First-principles data

Q: What does DD-r2SCAN give for the P-S pair (PSi–SO) in quartz (silicon(IV) oxide) (No. 154) (global-minimum configuration found for each charge state) (remark: not checked against measurements)?
A: The relaxation volume (charge -1, Fermi level at the valence band top) is 38.8 Å³, the relaxation volume (charge -1, Fermi level at the conduction band bottom) is 18.1 Å³, the slope of the formation energy with tensile biaxial strain in the (001) plane (charge -1, Fermi level at the valence band top) is -138 meV/%, the slope of the formation energy with tensile strain under uniaxial stress along [100] (charge -1, Fermi level at the valence band top, minimum over orientations) is -79 meV/% and the slope of the formation energy with tensile strain under uniaxial stress along [100] (charge -1, Fermi level at the valence band top, maximum over orientations) is -49 meV/%.

Q: What does PBE0-D3(BJ)//ωB97X-D3(BJ) give for the gas-phase dissociative electron attachment e⁻ + TeMe(OSiMe3) → Te(OSiMe3) + CH3⁻ (remark: not checked against measurements)?
A: The thermochemical threshold energy at 0 K is 2.29 eV.

Task: estimate the HISS result for an interstitial O atom near the interface of Al<sub>2</sub>SiO<sub>5</sub> with GaN(0001) (4.6 Å into amorphous Al<sub>2</sub>SiO<sub>5</sub> from interface 2 (N face, (000-1), of GaN against Al<sub>2</sub>SiO<sub>5</sub>), bonded to 2 Al + 1 O at charge 0 and to 2 Al at charge -2) (remark: one site in one model; includes a wider rearrangement of the stack; the defect moves or rebonds away from this site; its depth differs with its charge; the same calculation in HSE06 missed its lab check).
Answer: transition level above valence band of GaN (0/-2) 1.63 eV

Task: estimate the GGA-PBEsol result for Cl diffusion along the fcc Cu Σ3[1-10](112) STGB (remark: the same calculation in r2SCAN missed its lab check; may depend on the cell's width).
Answer: migration barrier of the pair of substitutional Cl and a vacancy on Cu sites (along [1-10]) 0.85 eV

Task: estimate the HISS result for F on O's site in amorphous InGaZnO4 of low density (5.24 g/cm³) (at an O site originally bonded to Ga at 1.84 Å, Ga at 1.84 Å, Zn at 2.04 Å) (remark: a learned potential made the glass; not checked against measurements; one site in one model).
Answer: Fermi level, counted upwards from the conduction band minimum, at which the ion takes two electrons and parts into a neutral O vacancy and a distant ion (charge +1) -0.08 eV

Task: estimate the r2SCAN ΔSCF result for a Ga atom (neighbours O at 1.85, 1.88, 1.94 and 1.95 Å; H at 1.77 Å; nearest metal Ga at 2.93 Å; 1.77 Å from the defect) at interstitial H (charge -1; as H on metal; nearest metals Ga at 1.8 Å, In at 2.1 Å, In at 2.3 Å, In at 3.0 Å and Ga at 3.3 Å) in amorphous oxide of In and Ga in the atomic ratio 1:1 (remark: not checked against measurements; a learned potential made the glass; usually not the lowest form at this charge; without the cell's charged background, about 0.2 eV higher per unit of positive charge).
Answer: core-level Ga 2p binding-energy shift (relative to its element's mean in the defect-free film) -0.45 eV

Q: What does harmonic transition-state theory on optB88-vdW//rev-vdW-DF2 give for the reaction Ru(dmpd)2* → Ru(CH3C(CH)CHC(CH2)CH3)(dmpd)* + H* on Ru(10-15) precovered with 5.9 O per nm² (1.69 nm² cell, dmpd: 2,4-dimethylpentadienyl) (remark: the same calculation in rev-vdW-DF2 missed its lab check on clean surfaces' barriers; the layer rearranges into a higher form than its reference, and a lower one may exist; the search may have missed a lower arrangement of the layer; may be too fast, as any rise to the separated fragments isn't counted)?
A: The log10 of the forward rate constant in s⁻¹ (200 °C) is 8.5, the log10 of the forward rate constant in s⁻¹ (300 °C) is 9.4, the log10 of the forward rate constant in s⁻¹ (400 °C) is 9.9 and the log10 of the reaction probability per collision from the gas (300 °C, if the layer doesn't block it) is 0.0.

Task: estimate the HISS result for N_O-H complex near the a-Al<sub>2</sub>O<sub>3</sub>/a-In<sub>3</sub>GaZn<sub>2</sub>O<sub>8</sub> interface (0.1 angstroms inside the In<sub>3</sub>GaZn<sub>2</sub>O<sub>8</sub> (amorphous) from interface 1) (remark: one site in one model; includes a wider rearrangement of the stack; an unsure charge correction; its depth differs with its charge; the passivant doesn't stay bonded at the defect; not checked against measurements).
Answer: binding energy (positive if bound) relative to a free H atom (charge +4 before and after) 2.95 eV, binding energy (positive if bound) relative to a free H atom (charge +3 before and after) 1.79 eV and binding energy (positive if bound) relative to a free H atom (Fermi level at mid-gap of amorphous In3GaZn2O8) 3.72 eV

Task: estimate the optB88-vdW//rev-vdW-DF2 result for the reaction ZrF* → Zr* + F* on Al-terminated D023-ZrAl<sub>3</sub>(110) (remark: this method puts whole depositions too far uphill).
Answer: reaction energy (each species adsorbed separately) 0.70 eV

Q: What does PBEsol ΔSCF on r2SCAN+rVV10 geometries give for a Cl atom (bonded to Ta; one of 3 alike) of intact adsorbed TaCl5 on F-terminated amorphous HfO<sub>2</sub> (6.7 F nm⁻²) (adsorbed at a surface density of 0.84 × 10¹⁴ per cm²) (remark: its lab check passed, but had no case like this; one small patch, and a learned potential made the glass; the surface is metastable, as it has a lower form)?
A: The core-level Cl 2p3/2 binding energy (from the vacuum level of the adsorbate-free surface, calibrated to one measured line) is 205.49 eV.

Q: What does PBEsol on r2SCAN+rVV10 geometries give for a shorted metal-ferroelectric-metal structure of Pca2_1 HfO<sub>2</sub>(001) with Mo(110) as top and bottom electrodes (8 cation planes thick, bcc Mo strained to fit the film, abrupt single-domain model, polarization counted from cubic fluorite, with 1/2 H added for each outermost cation at its top interface, polarized away from the top interface) (remark: the same calculation in HSE06 missed its lab check)?
A: The electron barrier (interface that the polarization points away from) is 1.54 eV, the electron barrier (interface that the polarization points toward) is 2.08 eV, the hole barrier (interface that the polarization points away from) is 2.86 eV and the hole barrier (interface that the polarization points toward) is 2.33 eV.

Task: estimate the rev-vdW-DF2 result for an ordered monolayer of the alcohol C10H5F17O (R-OH → RO* + H*, R = 1H,1H,2H,2H-perfluorodecyl, H* on a surface anion) on uncoated rutile-phase SnO<sub>2</sub>(110) (3.11 molecules/nm², 2 per cell) (remark: this kind of calculation missed its lab check; sensitive to the slab's thickness; such tilts were far too large).
Answer: mean tilt of the tails from the surface normal 42 degrees

Task: estimate the r2SCAN+rVV10 result for the ligand transfer F* + AlCl3 → Cl* + AlFCl2, which hands Cl to a top La atom (originally bonded to 9 F) on (0001) LaF<sub>3</sub> (surface unit cell of 1.33 nm²).
Answer: Bader charge of the reacting La atom at the transition state 2.36 e, Bader charge of the reacting F atom at the transition state -0.88 e, Bader charge of the reacting Al atom at the transition state 2.53 e and Bader charge of the reacting Cl atom at the transition state -0.76 e

Q: What does r2SCAN on r2SCAN+rVV10 geometries give for the reaction W-O + HF → W-F + H-O of one molecule with one W-O bond in WO<sub>3</sub> (amorphous) (at a representative 1.69 Å bond between W and O, attacked W bonded to 6 O, the O that leaves bonded to 1 W) (remark: the same calculation in r2SCAN+rVV10 missed its lab check on reaction energies; a learned potential made the glass; its cells are open ones, with large voids; the search is unsure in glasses with a metal; the attacked bond doesn't fully break)?
A: The reaction energy (from the free gas and the empty glass, negative if favourable) is -0.10 eV.

Q: What does DD-r2SCAN give for the Ga-W pair (GaHf–WHf) in ordered Hf<sub>0.5</sub>Zr<sub>0.5</sub>O<sub>2</sub> (No. 7) (ordered alloy, ground-state structure in each charge state) (remark: the supercell may bias an open shell's anisotropy; not checked against measurements)?
A: The lowest principal value of the elastic dipole (positive if it expands the crystal) (charge 0) is -11.8 eV, the middle principal value of the elastic dipole (positive if it expands the crystal) (charge 0) is -9.8 eV and the highest principal value of the elastic dipole (positive if it expands the crystal) (charge 0) is -1.4 eV.

Task: estimate the GGA-PBEsol result for Si diffusion along the Σ7 (321)[-111] symmetric tilt grain boundary in bcc W (remark: the same calculation in r2SCAN missed its lab check).
Answer: segregation energy from its most stable site in bulk W (negative if bound) -1.21 eV

Q: What does DD-PBE0 on HSE06 geometries give for Fe on La's site in hexagonal La2O3 (P-3m1) (charge +1, spin 3, about Cs symmetry, nucleus: La with 7 O at 2.33 to 2.71 Å, 3.38 Å from the atom with the most spin) (remark: hardly checked against measurements for such a metal; the isotropic part lacks core polarization)?
A: The isotropic ¹³⁹La hyperfine coupling a is 4.73 MHz and the axial ¹³⁹La hyperfine coupling b (A∥ = a + 2b) is 0.58 MHz.

Task: estimate the r2SCAN meta-GGA result for an O atom (bonded to 1 In and 2 Ga at 1.85 to 2.12 Å) in amorphous In-Ga oxide (In:Ga = 1:5) (defect-free, quenched sample 6) (remark: such values missed their lab check; a learned potential made the glass).
Answer: quadrupole coupling C_Q of ¹⁷O 5.57 MHz and field-gradient asymmetry η 0.20

Q: What does ωB97M-V/SMD//B3LYP-D4 with 12 explicit outer waters give for the dissociation step [GeCl(H<sub>2</sub>O)<sub>2</sub>]⁺ = [GeCl(OH)(H<sub>2</sub>O)] + H⁺ (aqueous) (remark: this method missed its lab check; the method's mean absolute error on like measurements is 1.6 log units)?
A: The pKa at 25 °C is 1.3 and the standard Gibbs energy of reaction at 25 °C is 7.2 kJ/mol.

Q: What does G0W0@ωB97X-D3(BJ)//ωB97X-D3(BJ) give for gaseous EtCOOH (name: propionic acid)?
A: The binding energy of occupied level 1 (counted from the highest, with levels of like energy grouped) is 10.9 eV, the binding energy of occupied level 2 (counted from the highest, with levels of like energy grouped) is 12.2 eV, the binding energy of occupied level 3 (counted from the highest, with levels of like energy grouped) is 13.1 eV, the binding energy of occupied level 4 (counted from the highest, with levels of like energy grouped) is 13.6 eV, the binding energy of occupied level 5 (counted from the highest, with levels of like energy grouped) is 14.9 eV and the binding energy of occupied level 6 (counted from the highest, with levels of like energy grouped) is 15.0 eV.

Q: What does DD-PBE0 on HSE06 geometries give for a Ru interstitial defect (Ru<sub>i</sub>) in 4H-carborundum (No. 186) (4H polytype, charge +1, spin 1/2, about Cs symmetry, nucleus: Si with 4 C at 1.86 to 1.93 Å and 1 Ru at 2.63 Å, 2.63 Å from the atom with the most spin)?
A: The net spin on the atom (in its Voronoi cell) is 0.009 electrons.

Task: estimate the r2SCAN on HSE06 geometries result for Co substituting for Al (CoAl) in wurtzite aluminium nitride (charge -1, spin 3/2, about C3v symmetry, nucleus: Co with 4 N at 2.02 to 2.03 Å, part of the defect and with the most spin) (remark: not checked against measurements).
Answer: quadrupole coupling eQVzz/h of ⁵⁹Co -7.88 MHz

Q: What does r2SCAN meta-GGA give for an O atom (bonded to 3 In and 1 Ga; 2.63 Å from the defect) at an O vacancy (charge 0; the missing O was bonded to 2 In, 1 Ga and 1 Zn; nearest metals Zn at 1.7 Å, Ga at 1.7 Å, In at 2.4 Å, In at 2.4 Å and Ga at 3.3 Å) in amorphous mixed oxide of indium, gallium and zinc in the atomic proportions 4:1:1 (remark: such values missed their lab check; a learned potential made the glass)?
A: The quadrupole coupling C_Q of ¹⁷O is 2.48 MHz and the field-gradient asymmetry η is 0.76.

Q: What does RPBE on r2SCAN geometries give for Re substituting for Hf (ReHf) in hafnium(IV) carbide (HfC) (No. 225) (remark: not checked against measurements)?
A: The solution energy (against bulk Re and bulk Hf) is 3.10 eV.